Relaxed structures from a DFT study of CH adsorbed on Si-terminated NbSi2(10-12) precovered with 3.9 Cl per nm²

They can include metastable forms and reference structures, such as a clean host or a free molecule. Learned potentials proposed many of the starting structures, and made any amorphous part.

A slab (Cl6Nb27Si60), relaxed in rev-vdW-DF2 with the first 45 atoms held:
93
Lattice="14.3393 0 0 -4.658 10.7008 0 0 0 22.5" pbc="T T F"
Si 10.837 1.617 6
Si 6.56 2.243 6.037
Si -0.275 5.184 6
Si 9.787 5.81 6.037
Si 2.952 8.751 6
Si -1.325 9.377 6.037
Si 13.782 0.504 6.487
Si 2.67 4.071 6.487
Si 5.897 7.638 6.487
Nb 8.364 0.541 6.881
Si 4.105 1.081 6.863
Nb 11.592 4.108 6.881
Si 7.332 4.648 6.863
Nb 0.479 7.674 6.881
Si 10.559 8.215 6.863
Nb 0.284 2.986 7.313
Nb 3.511 6.553 7.313
Nb 6.738 10.12 7.313
Nb 1.702 0.082 7.744
Nb 4.929 3.648 7.744
Nb 8.156 7.215 7.744
Si 9.119 3.031 7.763
Si -1.993 6.598 7.763
Si 1.234 10.165 7.763
Si 12.238 1.901 8.138
Si 1.126 5.468 8.138
Si 4.353 9.035 8.138
Si 6.803 2.023 8.588
Si 2.526 2.649 8.626
Si 10.03 5.59 8.588
Si 5.753 6.216 8.626
Si -1.082 9.157 8.588
Si 8.981 9.783 8.626
Si 9.748 0.911 9.076
Si -1.364 4.478 9.076
Si 1.863 8.045 9.076
Nb 4.331 0.947 9.47
Si 0.071 1.487 9.451
Nb 7.558 4.514 9.47
Si 3.298 5.054 9.451
Nb 10.785 8.081 9.47
Si 6.525 8.621 9.451
Nb 10.589 3.393 9.901
Nb -0.523 6.96 9.901
Nb 2.704 10.526 9.901
Nb 12.007 0.496 10.294
Si 5.098 3.437 10.318
Nb 0.894 4.063 10.294
Si 8.325 7.004 10.318
Nb 4.122 7.63 10.294
Si -2.787 10.571 10.318
Si 8.226 2.295 10.706
Si 11.452 5.862 10.706
Si 0.34 9.429 10.706
Si 2.696 2.423 11.237
Si 12.832 3.069 11.152
Si 5.923 5.99 11.237
Si 1.72 6.636 11.151
Si 9.151 9.557 11.237
Si 4.947 10.203 11.152
Si 5.733 1.331 11.727
Si 8.96 4.897 11.727
Si -2.152 8.464 11.727
Nb 0.286 1.397 11.995
Nb 3.513 4.965 11.995
Nb 6.74 8.531 11.995
Si 10.485 1.856 12.167
Si -0.627 5.423 12.168
Si 2.599 8.989 12.168
Nb 3.358 0.225 12.421
Nb 6.585 3.792 12.421
Nb 9.812 7.359 12.421
Si 12.241 0.212 12.941
Nb 7.979 0.827 12.863
Si 1.129 3.779 12.94
Nb 11.206 4.395 12.864
Si 4.356 7.346 12.941
Nb 0.094 7.962 12.863
Si 4.228 2.775 13.114
Si 7.456 6.342 13.114
Si -3.656 9.909 13.114
Si 12.861 2.555 13.547
Si 8.899 3.123 13.478
Si 1.75 6.123 13.547
Si -2.213 6.691 13.478
Si 4.976 9.688 13.547
Si 1.014 10.258 13.478
Cl 3.382 1.571 14.758
Cl 6.61 5.138 14.758
Cl 9.838 8.705 14.759
Cl 6.691 0.504 15.16
Cl 9.919 4.07 15.161
Cl -1.194 7.637 15.16

A slab (Cl6Nb27Si60), relaxed in rev-vdW-DF2 with the first 45 atoms held:
93
Lattice="14.3393 0 0 -4.658 10.7008 0 0 0 22.5" pbc="T T F"
Si 10.837 1.617 6
Si 6.56 2.243 6.037
Si -0.275 5.184 6
Si 9.787 5.81 6.037
Si 2.952 8.751 6
Si -1.325 9.377 6.037
Si 13.782 0.504 6.487
Si 2.67 4.071 6.487
Si 5.897 7.638 6.487
Nb 8.364 0.541 6.881
Si 4.105 1.081 6.863
Nb 11.592 4.108 6.881
Si 7.332 4.648 6.863
Nb 0.479 7.674 6.881
Si 10.559 8.215 6.863
Nb 0.284 2.986 7.313
Nb 3.511 6.553 7.313
Nb 6.738 10.12 7.313
Nb 1.702 0.082 7.744
Nb 4.929 3.648 7.744
Nb 8.156 7.215 7.744
Si 9.119 3.031 7.763
Si -1.993 6.598 7.763
Si 1.234 10.165 7.763
Si 12.238 1.901 8.138
Si 1.126 5.468 8.138
Si 4.353 9.035 8.138
Si 6.803 2.023 8.588
Si 2.526 2.649 8.626
Si 10.03 5.59 8.588
Si 5.753 6.216 8.626
Si -1.082 9.157 8.588
Si 8.981 9.783 8.626
Si 9.748 0.911 9.076
Si -1.364 4.478 9.076
Si 1.863 8.045 9.076
Nb 4.331 0.947 9.47
Si 0.071 1.487 9.451
Nb 7.558 4.514 9.47
Si 3.298 5.054 9.451
Nb 10.785 8.081 9.47
Si 6.525 8.621 9.451
Nb 10.589 3.393 9.901
Nb -0.523 6.96 9.901
Nb 2.704 10.526 9.901
Nb 12.005 0.492 10.295
Si 5.092 3.434 10.322
Nb 0.898 4.078 10.331
Si 8.329 7.005 10.32
Nb 4.121 7.629 10.294
Si -2.789 10.555 10.324
Si 8.226 2.296 10.705
Si 11.435 5.88 10.709
Si 0.339 9.424 10.701
Si 2.713 2.407 11.213
Si 12.834 3.07 11.159
Si 5.928 5.989 11.235
Si 1.742 6.692 11.15
Si 4.947 10.205 11.151
Si 9.152 9.545 11.252
Si 5.727 1.337 11.724
Si 8.969 4.895 11.726
Si -2.182 8.452 11.728
Nb 0.271 1.367 11.996
Nb 3.516 4.971 11.997
Nb 6.738 8.529 11.995
Si -0.675 5.414 12.136
Si 10.483 1.865 12.162
Si 2.613 8.999 12.182
Nb 3.351 0.216 12.436
Nb 6.584 3.79 12.423
Nb 9.819 7.34 12.419
Si 12.229 0.192 12.946
Nb 7.98 0.831 12.862
Nb 11.215 4.419 12.883
Si 4.376 7.34 12.945
Nb 0.05 7.969 12.873
Si 1.141 3.608 12.972
Si 4.218 2.785 13.121
Si 7.454 6.342 13.118
Si -3.637 9.893 13.136
Si 1.517 5.828 13.415
Si 12.804 2.517 13.548
Si 8.891 3.125 13.48
Si -2.16 6.77 13.539
Si 4.98 9.695 13.546
Si 1.008 10.271 13.457
Cl 3.394 1.569 14.767
Cl 6.607 5.14 14.759
Cl 9.913 8.671 14.786
Cl 6.687 0.463 15.168
Cl 9.909 4.081 15.159
Cl 1.124 7.031 15.187

A slab (Cl6Nb27Si60), relaxed in rev-vdW-DF2 with the first 45 atoms held:
93
Lattice="14.3393 0 0 -4.658 10.7008 0 0 0 22.5" pbc="T T F"
Si 10.837 1.617 6
Si 6.56 2.243 6.037
Si -0.275 5.184 6
Si 9.787 5.81 6.037
Si 2.952 8.751 6
Si -1.325 9.377 6.037
Si 13.782 0.504 6.487
Si 2.67 4.071 6.487
Si 5.897 7.638 6.487
Nb 8.364 0.541 6.881
Si 4.105 1.081 6.863
Nb 11.592 4.108 6.881
Si 7.332 4.648 6.863
Nb 0.479 7.674 6.881
Si 10.559 8.215 6.863
Nb 0.284 2.986 7.313
Nb 3.511 6.553 7.313
Nb 6.738 10.12 7.313
Nb 1.702 0.082 7.744
Nb 4.929 3.648 7.744
Nb 8.156 7.215 7.744
Si 9.119 3.031 7.763
Si -1.993 6.598 7.763
Si 1.234 10.165 7.763
Si 12.238 1.901 8.138
Si 1.126 5.468 8.138
Si 4.353 9.035 8.138
Si 6.803 2.023 8.588
Si 2.526 2.649 8.626
Si 10.03 5.59 8.588
Si 5.753 6.216 8.626
Si -1.082 9.157 8.588
Si 8.981 9.783 8.626
Si 9.748 0.911 9.076
Si -1.364 4.478 9.076
Si 1.863 8.045 9.076
Nb 4.331 0.947 9.47
Si 0.071 1.487 9.451
Nb 7.558 4.514 9.47
Si 3.298 5.054 9.451
Nb 10.785 8.081 9.47
Si 6.525 8.621 9.451
Nb 10.589 3.393 9.901
Nb -0.523 6.96 9.901
Nb 2.704 10.526 9.901
Nb 12.008 0.494 10.292
Si 5.084 3.421 10.313
Nb 0.892 4.061 10.303
Si 8.323 7.004 10.323
Nb 4.125 7.639 10.297
Si -2.79 10.575 10.309
Si 8.216 2.303 10.699
Si 11.452 5.859 10.71
Si 0.345 9.427 10.711
Si 12.834 3.059 11.149
Si 4.948 10.203 11.145
Si 2.735 2.446 11.228
Si 5.919 5.988 11.238
Si 1.728 6.628 11.151
Si 9.149 9.561 11.255
Si 5.722 1.359 11.72
Si 8.939 4.893 11.74
Si -2.158 8.462 11.733
Nb 0.302 1.396 12.014
Nb 3.532 4.94 12.021
Nb 6.728 8.535 11.996
Si 10.463 1.855 12.173
Si -0.613 5.423 12.174
Si 2.562 8.995 12.202
Nb 3.359 0.232 12.387
Nb 6.557 3.789 12.412
Nb 9.809 7.353 12.429
Nb 7.982 0.812 12.822
Si 12.208 0.233 12.933
Si 1.178 3.796 12.95
Nb 11.193 4.393 12.867
Si 4.368 7.424 12.911
Nb 0.092 7.972 12.871
Si 7.432 6.347 13.122
Si -3.64 9.906 13.124
Si 4.127 2.65 13.228
Si 12.889 2.601 13.545
Si 8.871 3.106 13.482
Si 1.822 6.196 13.545
Si -2.212 6.684 13.477
Si 0.966 10.33 13.521
Si 5.11 9.791 13.726
Cl 6.563 5.143 14.744
Cl 9.817 8.695 14.751
Cl 6.775 0.48 15.165
Cl 9.897 4.063 15.151
Cl -1.195 7.628 15.161
Cl 5.466 9.429 15.784

A slab (Cl6Nb27Si60), relaxed in rev-vdW-DF2 with the first 45 atoms held:
93
Lattice="14.3393 0 0 -4.658 10.7008 0 0 0 22.5" pbc="T T F"
Si 10.837 1.617 6
Si 6.56 2.243 6.037
Si -0.275 5.184 6
Si 9.787 5.81 6.037
Si 2.952 8.751 6
Si -1.325 9.377 6.037
Si 13.782 0.504 6.487
Si 2.67 4.071 6.487
Si 5.897 7.638 6.487
Nb 8.364 0.541 6.881
Si 4.105 1.081 6.863
Nb 11.592 4.108 6.881
Si 7.332 4.648 6.863
Nb 0.479 7.674 6.881
Si 10.559 8.215 6.863
Nb 0.284 2.986 7.313
Nb 3.511 6.553 7.313
Nb 6.738 10.12 7.313
Nb 1.702 0.082 7.744
Nb 4.929 3.648 7.744
Nb 8.156 7.215 7.744
Si 9.119 3.031 7.763
Si -1.993 6.598 7.763
Si 1.234 10.165 7.763
Si 12.238 1.901 8.138
Si 1.126 5.468 8.138
Si 4.353 9.035 8.138
Si 6.803 2.023 8.588
Si 2.526 2.649 8.626
Si 10.03 5.59 8.588
Si 5.753 6.216 8.626
Si -1.082 9.157 8.588
Si 8.981 9.783 8.626
Si 9.748 0.911 9.076
Si -1.364 4.478 9.076
Si 1.863 8.045 9.076
Nb 4.331 0.947 9.47
Si 0.071 1.487 9.451
Nb 7.558 4.514 9.47
Si 3.298 5.054 9.451
Nb 10.785 8.081 9.47
Si 6.525 8.621 9.451
Nb 10.589 3.393 9.901
Nb -0.523 6.96 9.901
Nb 2.704 10.526 9.901
Nb 12.006 0.493 10.297
Si 5.093 3.435 10.323
Nb 0.895 4.065 10.299
Si 8.318 7.005 10.308
Nb 4.126 7.636 10.292
Si -2.796 10.559 10.312
Si 8.22 2.301 10.701
Si 11.453 5.86 10.711
Si 0.339 9.427 10.706
Si 1.714 6.633 11.149
Si 4.958 10.196 11.14
Si 2.694 2.423 11.241
Si 12.837 3.058 11.152
Si 9.182 9.578 11.225
Si 5.922 5.99 11.253
Si 5.724 1.326 11.743
Si 8.947 4.893 11.742
Si -2.169 8.493 11.71
Nb 0.301 1.371 12.026
Nb 3.506 4.966 12.003
Nb 6.75 8.53 12.008
Si 10.485 1.853 12.163
Si -0.657 5.445 12.202
Si 2.59 8.977 12.182
Nb 3.335 0.221 12.416
Nb 6.584 3.783 12.43
Nb 9.808 7.367 12.381
Nb 7.997 0.806 12.82
Si 12.249 0.238 12.941
Si 1.12 3.82 12.934
Nb 11.201 4.402 12.874
Si 4.389 7.425 12.911
Nb 0.073 7.971 12.867
Si 4.22 2.77 13.115
Si 7.463 6.344 13.128
Si -3.77 9.786 13.224
Si 12.906 2.614 13.545
Si 8.9 3.096 13.479
Si -2.284 6.754 13.516
Si 1.016 10.266 13.485
Si 1.818 6.219 13.55
Si 5.17 9.841 13.733
Cl 3.367 1.569 14.754
Cl 6.604 5.125 14.754
Cl 6.76 0.442 15.152
Cl 9.917 4.029 15.164
Cl -1.206 7.705 15.165
Cl 5.495 9.444 15.789

A slab (CCl6HNb27Si60), relaxed in rev-vdW-DF2 with the first 45 atoms held:
95
Lattice="14.3393 0 0 -4.658 10.7008 0 0 0 22.5" pbc="T T F"
Si 10.837 1.617 6
Si 6.56 2.243 6.037
Si -0.275 5.184 6
Si 9.787 5.81 6.037
Si 2.952 8.751 6
Si -1.325 9.377 6.037
Si 13.782 0.504 6.487
Si 2.67 4.071 6.487
Si 5.897 7.638 6.487
Nb 8.364 0.541 6.881
Si 4.105 1.081 6.863
Nb 11.592 4.108 6.881
Si 7.332 4.648 6.863
Nb 0.479 7.674 6.881
Si 10.559 8.215 6.863
Nb 0.284 2.986 7.313
Nb 3.511 6.553 7.313
Nb 6.738 10.12 7.313
Nb 1.702 0.082 7.744
Nb 4.929 3.648 7.744
Nb 8.156 7.215 7.744
Si 9.119 3.031 7.763
Si -1.993 6.598 7.763
Si 1.234 10.165 7.763
Si 12.238 1.901 8.138
Si 1.126 5.468 8.138
Si 4.353 9.035 8.138
Si 6.803 2.023 8.588
Si 2.526 2.649 8.626
Si 10.03 5.59 8.588
Si 5.753 6.216 8.626
Si -1.082 9.157 8.588
Si 8.981 9.783 8.626
Si 9.748 0.911 9.076
Si -1.364 4.478 9.076
Si 1.863 8.045 9.076
Nb 4.331 0.947 9.47
Si 0.071 1.487 9.451
Nb 7.558 4.514 9.47
Si 3.298 5.054 9.451
Nb 10.785 8.081 9.47
Si 6.525 8.621 9.451
Nb 10.589 3.393 9.901
Nb -0.523 6.96 9.901
Nb 2.704 10.526 9.901
Nb 12.001 0.503 10.294
Si 5.091 3.428 10.319
Nb 0.89 4.054 10.316
Si 8.33 7.006 10.318
Nb 4.128 7.636 10.288
Si -2.795 10.572 10.333
Si 8.219 2.292 10.701
Si 11.449 5.86 10.698
Si 0.342 9.421 10.705
Si 1.727 6.621 11.127
Si 4.945 10.187 11.131
Si 2.72 2.416 11.216
Si 12.824 3.055 11.186
Si 5.936 5.99 11.223
Si 9.146 9.572 11.241
Si 5.728 1.33 11.722
Si 8.941 4.899 11.729
Si -2.162 8.461 11.732
Nb 0.278 1.404 11.996
Nb 3.525 4.966 12.001
Nb 6.729 8.522 12.002
Si 10.425 1.849 12.116
Si -0.676 5.441 12.117
Si 2.609 9.002 12.16
Nb 3.371 0.208 12.428
Nb 6.576 3.79 12.426
Nb 9.808 7.364 12.422
Nb 11.176 4.398 12.847
Nb 7.968 0.829 12.864
Si 4.405 7.477 12.918
Nb 0.092 7.954 12.867
Si 12.235 0.36 12.956
Si 1.246 4.049 12.953
Si 4.226 2.773 13.121
Si 7.458 6.343 13.121
Si -3.658 9.915 13.113
Si 8.89 3.121 13.483
Si 2.133 6.548 13.55
Si -2.221 6.667 13.492
Si 1.019 10.246 13.476
Si 5.236 9.984 13.555
Si 12.93 2.671 13.671
C 0.429 2.729 13.917
Cl 3.451 1.542 14.78
Cl 6.598 5.14 14.761
Cl 9.844 8.718 14.767
H 0.867 2.38 14.857
Cl 6.707 0.487 15.161
Cl 9.918 4.041 15.168
Cl -1.167 7.603 15.16

A slab (CCl6HNb27Si60), relaxed in rev-vdW-DF2 with the first 45 atoms held:
95
Lattice="14.3393 0 0 -4.658 10.7008 0 0 0 22.5" pbc="T T F"
Si 10.837 1.617 6
Si 6.56 2.243 6.037
Si -0.275 5.184 6
Si 9.787 5.81 6.037
Si 2.952 8.751 6
Si -1.325 9.377 6.037
Si 13.782 0.504 6.487
Si 2.67 4.071 6.487
Si 5.897 7.638 6.487
Nb 8.364 0.541 6.881
Si 4.105 1.081 6.863
Nb 11.592 4.108 6.881
Si 7.332 4.648 6.863
Nb 0.479 7.674 6.881
Si 10.559 8.215 6.863
Nb 0.284 2.986 7.313
Nb 3.511 6.553 7.313
Nb 6.738 10.12 7.313
Nb 1.702 0.082 7.744
Nb 4.929 3.648 7.744
Nb 8.156 7.215 7.744
Si 9.119 3.031 7.763
Si -1.993 6.598 7.763
Si 1.234 10.165 7.763
Si 12.238 1.901 8.138
Si 1.126 5.468 8.138
Si 4.353 9.035 8.138
Si 6.803 2.023 8.588
Si 2.526 2.649 8.626
Si 10.03 5.59 8.588
Si 5.753 6.216 8.626
Si -1.082 9.157 8.588
Si 8.981 9.783 8.626
Si 9.748 0.911 9.076
Si -1.364 4.478 9.076
Si 1.863 8.045 9.076
Nb 4.331 0.947 9.47
Si 0.071 1.487 9.451
Nb 7.558 4.514 9.47
Si 3.298 5.054 9.451
Nb 10.785 8.081 9.47
Si 6.525 8.621 9.451
Nb 10.589 3.393 9.901
Nb -0.523 6.96 9.901
Nb 2.704 10.526 9.901
Nb 12.006 0.496 10.294
Si 5.094 3.432 10.324
Nb 0.894 4.061 10.297
Si 8.315 7.01 10.32
Nb 4.126 7.634 10.324
Si -2.786 10.568 10.319
Si 8.22 2.296 10.691
Si 11.455 5.858 10.704
Si 0.341 9.427 10.706
Si 12.833 3.066 11.143
Si 2.694 2.413 11.24
Si 5.915 5.979 11.241
Si 1.712 6.634 11.151
Si 9.145 9.552 11.232
Si 4.942 10.179 11.199
Si 5.716 1.331 11.745
Si 8.965 4.883 11.714
Si -2.154 8.467 11.726
Nb 0.272 1.389 12.005
Nb 3.491 4.946 11.98
Nb 6.739 8.502 12.01
Si 10.46 1.895 12.102
Si 2.584 9.011 12.15
Si -0.639 5.423 12.156
Nb 3.349 0.22 12.434
Nb 6.589 3.778 12.419
Nb 9.812 7.351 12.42
Nb 7.98 0.838 12.837
Si 12.184 0.303 12.938
Si 1.125 3.801 12.939
Nb 11.202 4.399 12.868
Nb 0.086 7.962 12.86
Si 4.167 7.308 13.002
Si 4.228 2.778 13.124
Si 7.485 6.313 13.084
Si -3.67 9.899 13.116
Si 8.897 3.117 13.483
Si -2.214 6.695 13.476
Si 1.023 10.259 13.483
Si 12.936 2.654 13.553
Si 1.782 6.142 13.561
Si 5.274 10.019 13.679
C 5.46 8.2 13.974
Cl 3.397 1.561 14.769
Cl 6.656 5.158 14.769
Cl 9.802 8.695 14.757
H 5.828 7.794 14.92
Cl 6.746 0.436 15.171
Cl 9.925 4.061 15.163
Cl -1.204 7.65 15.157

A slab (Cl6Nb27Si60), relaxed in rev-vdW-DF2 with the first 45 atoms held:
93
Lattice="14.3393 0 0 -4.658 10.7008 0 0 0 22.5" pbc="T T F"
Si 10.837 1.617 6
Si 6.56 2.243 6.037
Si -0.275 5.184 6
Si 9.787 5.81 6.037
Si 2.952 8.751 6
Si -1.325 9.377 6.037
Si 13.782 0.504 6.487
Si 2.67 4.071 6.487
Si 5.897 7.638 6.487
Nb 8.364 0.541 6.881
Si 4.105 1.081 6.863
Nb 11.592 4.108 6.881
Si 7.332 4.648 6.863
Nb 0.479 7.674 6.881
Si 10.559 8.215 6.863
Nb 0.284 2.986 7.313
Nb 3.511 6.553 7.313
Nb 6.738 10.12 7.313
Nb 1.702 0.082 7.744
Nb 4.929 3.648 7.744
Nb 8.156 7.215 7.744
Si 9.119 3.031 7.763
Si -1.993 6.598 7.763
Si 1.234 10.165 7.763
Si 12.238 1.901 8.138
Si 1.126 5.468 8.138
Si 4.353 9.035 8.138
Si 6.803 2.023 8.588
Si 2.526 2.649 8.626
Si 10.03 5.59 8.588
Si 5.753 6.216 8.626
Si -1.082 9.157 8.588
Si 8.981 9.783 8.626
Si 9.748 0.911 9.076
Si -1.364 4.478 9.076
Si 1.863 8.045 9.076
Nb 4.331 0.947 9.47
Si 0.071 1.487 9.451
Nb 7.558 4.514 9.47
Si 3.298 5.054 9.451
Nb 10.785 8.081 9.47
Si 6.525 8.621 9.451
Nb 10.589 3.393 9.901
Nb -0.523 6.96 9.901
Nb 2.704 10.526 9.901
Nb 12.006 0.496 10.294
Si 5.098 3.437 10.318
Nb 0.894 4.063 10.294
Si 8.325 7.004 10.318
Nb 4.121 7.63 10.294
Si -2.787 10.571 10.318
Si 8.225 2.295 10.706
Si 11.452 5.862 10.706
Si 0.34 9.429 10.706
Si 2.696 2.423 11.237
Si 12.832 3.069 11.153
Si 5.923 5.99 11.237
Si 1.72 6.636 11.153
Si 9.15 9.557 11.237
Si 4.947 10.203 11.153
Si 5.733 1.33 11.728
Si 8.96 4.897 11.727
Si -2.152 8.464 11.727
Nb 0.286 1.397 11.995
Nb 3.513 4.964 11.995
Nb 6.74 8.531 11.994
Si 10.484 1.856 12.166
Si -0.629 5.423 12.166
Si 2.599 8.99 12.166
Nb 3.358 0.225 12.421
Nb 6.585 3.792 12.421
Nb 9.812 7.359 12.421
Si 12.239 0.212 12.941
Nb 7.978 0.827 12.863
Si 1.127 3.779 12.941
Nb 11.205 4.394 12.863
Si 4.354 7.345 12.941
Nb 0.093 7.961 12.863
Si 4.228 2.775 13.114
Si 7.455 6.342 13.114
Si -3.657 9.909 13.114
Si 12.858 2.552 13.548
Si 8.898 3.123 13.478
Si 1.746 6.119 13.548
Si -2.214 6.69 13.478
Si 4.972 9.684 13.548
Si 1.013 10.256 13.478
Cl 3.381 1.572 14.758
Cl 6.608 5.139 14.758
Cl 9.835 8.706 14.758
Cl 6.691 0.502 15.16
Cl 9.918 4.07 15.16
Cl -1.195 7.637 15.16
